First-principles data

GeBi2Te4 [I-4m2, #119]
functional: GAM
formation energy: 0.02 eV per atom
measured: GeBi2Te4 (R-3m): formation enthalpy -0.2218 eV/atom (298 K, EMF)

GaCo2Ta [P4/mmm, #123]
functional: WC
formation energy: -0.24 eV per atom

Cu5Ta4 [I4/mmm, #139]
functional: PET-OMat-S (machine-learned potential)
formation energy: 0.14 eV per atom

Ga2MoTi3 [Cmmm, #65]
functional: r²SCAN-L
formation energy: -0.45 eV per atom

CoIrLu2 [P4/mmm, #123]
functional: PET-OMat-S (machine-learned potential)
formation energy: -0.63 eV per atom

RbPbCl3 (rubidium lead trichloride) [R-3c, #167]
functional: PBEsol
formation energy: -1.53 eV per atom

NbHf2Te3SSe2 [Cm]
functional: optB88-vdW
formation energy: -1.03 eV per atom

Ge2Al2S5 [P-3m1, #164]
functional: r²SCAN+rVV10
formation energy: -0.75 eV per atom